Calculations on vacancy-mediated Ga diffusion in hexagonal niobium diboride (NbB2) [P6/mmm] (occupying the Nb lattice site, associated with a missing Nb atom) with r2SCAN (remark: not checked against measurements; the ideal crystal is unstable in this method) yield an Eb(solute–vacancy), with Eb > 0 for attraction of 0.51 eV.
Calculations on vacancy-mediated Pd diffusion in cubic hafnium nitride (HfN) [Fm-3m] (occupying the N lattice site, associated with a missing N atom) with RPBE on r²SCAN geometries (remark: not checked against measurements) yield an Eb(solute–vacancy), with Eb > 0 for attraction of 0.03 eV.
With optB86b-vdW on r²SCAN geometries, we obtain for vacancy-mediated Ge diffusion in hexagonal tungsten carbide (WC) [P-6m2] (occupying the W lattice site, associated with a missing W atom) (remark: not checked against measurements) an Eb(solute–vacancy), with Eb > 0 for attraction of 0.75 eV.
Calculations on vacancy-mediated Ca diffusion in trigonal ditantalum nitride (Ta2N) [P-31m] (occupying the Ta lattice site, associated with a missing Ta atom) with optB86b-vdW on r²SCAN geometries (remark: not checked against measurements) yield an Eb(solute–vacancy), with Eb > 0 for attraction of 0.23 eV.
With r2SCAN, we obtain for vacancy-mediated Ag diffusion in tetragonal Al3Ru2 [I4/mmm] (occupying the Al lattice site, associated with a missing Al atom) (remark: not checked against measurements) an Eb(solute–vacancy), with Eb > 0 for attraction of 0.24 eV.
With PBEsol on r²SCAN geometries, we obtain for vacancy-mediated Rh diffusion in cubic ruthenium aluminide (RuAl) [Pm-3m] (occupying the Ru lattice site, associated with a missing Ru atom) (remark: not checked against measurements) an Eb(solute–vacancy), with Eb > 0 for attraction of 0.05 eV.
Calculations on vacancy-mediated Au diffusion in orthorhombic zirconium disilicide (ZrSi2) [Cmcm] (on Si's site, paired with a Si vacancy, axes c < a < b) with optB86b-vdW on r²SCAN geometries (remark: not checked against measurements) yield an Eb(solute–vacancy), with Eb > 0 for attraction of -0.20 eV.
Calculations on vacancy-mediated Rh diffusion in hexagonal molybdenum phosphide (MoP) [P-6m2] (occupying the P lattice site, associated with a missing P atom) with RPBE on r²SCAN geometries (remark: not checked against measurements; the host rearranges differently round the pair and the lone vacancy) yield an Eb(solute–vacancy), with Eb > 0 for attraction of 0.39 eV.
With PBEsol on r²SCAN geometries, we obtain for Ge migration by the vacancy mechanism in Ti2CN [I41/amd] (an ordered alloy, on Ti's site, paired with a vacancy of Ti) (remark: not checked against measurements) an Eb(solute–vacancy), with Eb > 0 for attraction of 0.25 eV.
Calculations on vacancy-mediated Y diffusion in cubic ruthenium monosilicide (RuSi) [Pm-3m] (occupying the Si lattice site, associated with a missing Si atom) with RPBE on r²SCAN geometries (remark: not checked against measurements) yield an Eb(solute–vacancy), with Eb > 0 for attraction of 0.07 eV.
Calculations on vacancy-mediated La diffusion in orthorhombic dinickel silicide (Ni2Si) [Pnma] (at a Ni lattice site with a paired Ni vacancy, cell axes ordered b < a < c) with r2SCAN (remark: not checked against measurements; the host rearranges differently round the pair and the lone vacancy; in the lowest pair an atom of Si has filled the Ni vacancy and left its own site empty) yield an Eb(solute–vacancy), with Eb > 0 for attraction of 1.81 eV.
With RPBE on r²SCAN geometries, we obtain for vacancy-mediated Rh diffusion in cubic AlOs [Pm-3m] (occupying the Al lattice site, associated with a missing Al atom) (remark: not checked against measurements; a lower, disordered structure isn't counted; in the lowest pair an atom of Os has filled the Al vacancy and left its own site empty) an Eb(solute–vacancy), with Eb > 0 for attraction of 0.85 eV.